Computed values

CaOHCl (No. 186), H-site vacancy by r²SCAN with HSE06 band edges → zero-phonon energy for electron capture at a centre of charge 0 4.10 eV
SnN2S2 (No. 12) by r²SCAN+SOC → ni at 900 K 2.4e+15 per cm³
Nb3ZrS6 (No. 182) by DFT (r2SCAN) → zirconium 4d density of states at the Fermi energy per eV per zirconium atom 0.51, niobium 4d density of states at the Fermi energy per eV per niobium atom 0.077, sulfur 3p density of states at the Fermi energy per eV per sulfur atom 0.013
La10Se19 (No. 86) by r²SCAN+rVV10 shifted to the HSE06 gap → α at 589 nm (direct transitions only) 33 per μm
Fe2Mn (No. 141) by r²SCAN+SOC → manganese orbital moment m_orb for S ∥ c 0.006 Bohr magnetons, orbital moment per Mn atom (M ∥ a) 0.005 Bohr magnetons
Cu3Ni12Mn (No. 123) by r²SCAN+SOC → MAE density -0.19 MJ/m³
Al2FeSi2 (No. 12) by DFT (r2SCAN) → magnetization M 0.00 μ_B/atom
Fe2YB2 (No. 139) by r²SCAN+SOC → boron orbital moment m_orb for S ∥ c -0.002 Bohr magnetons, orbital moment per Y atom (M ∥ a) -0.008 Bohr magnetons, orbital moment per B atom (M ∥ a) -0.002 Bohr magnetons
Al3CuIrCoHf3 (No. 174) by DFT (r2SCAN) → EFG tensor eigenvalue Vzz for Ir 42.0 ×10²¹ V/m², EFG asymmetry (Ir) 0.00, modulus of the iridium nuclear quadrupole coupling e²Qq/h 828 MHz, max. NQR freq. (Ir) 414 MHz
Zn2Au2LaBa (No. 164), 197Au Mössbauer spectrum by DFT (r2SCAN) → quadrupole splitting (QS) at the Au site 3.07 mm/s, EFG tensor eigenvalue Vzz for Au 28.9 ×10²¹ V/m², EFG asymmetry (Au) 0.00
hexagonal WSe2(0001)/tetragonal Bi2O2Se(112) stack by r²SCAN+rVV10 with HSE06 band edges → conduction band offset ΔEc (positive if lower in Bi2O2Se) 0.73 eV
FeSn2C6N6 (No. 147), mobile holes (h⁺) by HSE06+SOC → Seebeck coefficient α for a doping density of 1e+18/cm³ at 600 K 783 uV/K, Seebeck coefficient α for a doping density of 1e+19/cm³ at 600 K 585 uV/K, Seebeck coefficient α for a doping density of 1e+20/cm³ at 600 K 388 uV/K, Seebeck coefficient α for a doping density of 1e+21/cm³ at 600 K 200 uV/K